First-principles data

crystal, space group, case, method, remark, result
gas-phase DEA reaction WHF5 + e⁻ → WF5⁻ + H, -, -, B2GP-PLYP-D3(BJ)//ωB97X-D3(BJ), not checked against measurements, thermochemical threshold energy at 0 K -0.33 eV
zinc-blende GaAs, F-43m, "N on As's site next to a vacancy of Ga, charge -1, spin 1, about Cs symmetry, nucleus: As with 3 Ga at 2.44 to 2.46 Å, with the most spin, mean of 2 alike", HSE06, the isotropic part lacks core polarization; in a test radical the isotropic part was over 25% off the all-electron value, principal ⁷⁵As hyperfine value (smallest in size) 124 MHz; principal ⁷⁵As hyperfine value (middle in size) 127 MHz; principal ⁷⁵As hyperfine value (largest in size) 349 MHz
m-ZrO2(001) surface hydroxylated with 7.5 bridge-bonded OH per nm², -, "reaction O-H* + AlMe2(OiPr) → O-AlMe(OiPr)* + CH4 (first ligand exchange), lateral cell area of 1.07 nm²", rev-vdW-DF2//r2SCAN+rVV10, not checked against measurements, "adsorption energy before reaction (negative if bound) -2.32 eV; reaction energy (from the separated reactants to the separated products) -2.47 eV; reaction energy (from the separated reactants to the separated products, at the best site found) -3.82 eV; reaction energy (from the separated reactants to the adsorbed products, before desorption) -2.63 eV; desorption energy of the gaseous product 0.16 eV"
aluminum nitride, "P6_3mc, No. 186", "cleavage along a (10-10) plane decorated with H interstitials, WZ phase, H coverage of the plane 1.62 nm⁻² = 1 per 4 primitive surface cells, cell charge q = 0, interlayer distance at the cut 1.79 Å, both surfaces Al–N terminated", r2SCAN, on a k-mesh that may miss the band edges, calculated band gap (at a rigid opening of 0.25 Å) 1.84 eV; calculated band gap (at a rigid opening of 0.45 Å) 1.83 eV; calculated band gap (at a rigid opening of 0.65 Å) 1.77 eV; calculated band gap (at a rigid opening of 0.9 Å) 1.64 eV; calculated band gap (at a rigid opening of 1.4 Å) 1.36 eV; calculated band gap (at a rigid opening of 2.2 Å) 1.17 eV
a-InGaZnO (In:Ga:Zn = 2:1:1), -, "O atom (bonded to 1 In and 3 Zn; 3.74 Å from the defect) at an O vacancy (charge 0; the missing O was bonded to 2 In and 1 Ga; nearest metals Ga at 1.6 Å, In at 1.7 Å, In at 2.2 Å, Zn at 3.8 Å and In at 3.9 Å)", LAK on r2SCAN geometries, such values missed their lab check; a learned potential made the glass, quadrupole coupling C_Q of ¹⁷O 4.21 MHz
"reaction Si(OH)F2-SiH3 + F⁻ (Si-Si cleavage, aqueous, Si cluster model)", -, "with 3 extra explicit water molecules and 1 M etchant, via an associative route", ωB97M-V/C-PCM//B3LYP-D4, this method missed its lab check; the change with temperature is unreliable, "log10 of the Eyring rate per bond in s⁻¹ (80 °C, 1 mol/L of etchant) 3.0"
interstitial H in a non-crystalline In-Ga-Zn mixed oxide (In:Ga:Zn = 2:3:1 by moles of metal), -, "structure 3, 174 atoms per cell", r2SCAN, "a learned potential made the glass; the activation energy is too high, to judge by measurements", long-range migration barrier from the deepest site (charge +1) 1.19 eV
gas-phase DEA reaction CoBr(CO)2 + e⁻ → Co(CO)2⁻ + Br, -, -, PBE0-D3(BJ)//ωB97X-D3(BJ), not checked against measurements; a ground state's spin is unsure, thermochemical threshold energy at 0 K 2.52 eV
"hydroxylated α-Al2O3(0001), with 15.3 bridging OH per nm²", -, "band of the Hf-O stretch of O bonded to C and Hf (one mode per cell) at the reacting site after the step O-H* + Hf(MeCp)2Me(OMe) → O-Hf(MeCp)2(OMe)* + CH4, 1.4 nm² cell", r2SCAN+rVV10, "the product may have lower forms; less sure, as it couples to atoms that were held", share of the named motion in the band 48 %
diamond cubic silicon, -, "iron interstitial defect (Fe_i), lowest-energy configuration for each charge state", HSE06, -, "relaxation volume (charge +1, Fermi level at the valence band top) 5.6 Å³; relaxation volume (charge +1, Fermi level at the conduction band bottom) 2.7 Å³; slope of the formation energy with tensile biaxial strain in the (001) plane (charge +1, Fermi level at the valence band top) -43 meV/%; slope of the formation energy with tensile strain under uniaxial stress along [110] (charge +1, Fermi level at the valence band top, minimum over orientations) -24 meV/%; slope of the formation energy with tensile strain under uniaxial stress along [110] (charge +1, Fermi level at the valence band top, maximum over orientations) -16 meV/%"
aqueous oxidation of the Si-Si bond of Si(SiH3)F2-SiH3 (a cluster model of silicon) by H2O2 with H3O⁺, -, "3 additional explicit water molecules, 1 M preassociated etchant, stepwise oxidation", ωB97M-V/SMD//B3LYP-D4, "this method missed its lab check; in ωB97M-V/SMD it lies below a neighboring minimum, so is no barrier from that side", "Gibbs energy of the first transition state relative to the separated reactants (Si-O forms and H transfer, 25 °C) 47.3 kJ/mol"
"P21/c Hf0.5Zr0.5O2 with 12.5% of the cations replaced by Y, charge-balanced by O vacancies at 3.12% site concentration", -, "film constrained in plane to the (001) net of the polar phase, biaxially strained by 0%, own lowest-energy orientation, alloy modeled by one Hf14Zr14Y4O62 SQS", r2SCAN+rVV10, not checked against measurements, "mean static permittivity (at fixed strain) 18.0; static permittivity normal to the film (at fixed strain, with its long axis along the film's normal and its twofold axis in the film's plane) 15.7; mean optical permittivity 4.60; lowest principal static permittivity (at fixed strain) 15.5; middle principal static permittivity (at fixed strain) 18.8; highest principal static permittivity (at fixed strain) 19.6"